Calculated properties

crystal, method, remark, effective work function [eV]
"largely disordered BeW/HfSiO4 gate stack, interfacial oxygen 2 nm⁻²", r²SCAN, a learned potential made the glass; this method failed its lab check, 4.199
"crystalline Ti3Nb/HfO2 gate stack, interfacial oxygen 7 nm⁻²", r²SCAN, a learned potential made the glass; this method failed its lab check, 3.813
PtZn/ZrO2 gate stack, r²SCAN, a learned potential made the glass; this method failed a lab check: effective work function on HfO₂, 4.380
"crystalline Hf3TiN4/Al2O3 gate stack, interfacial oxygen 2 nm⁻²", r²SCAN, a learned potential made the glass; this method failed its lab check, 3.830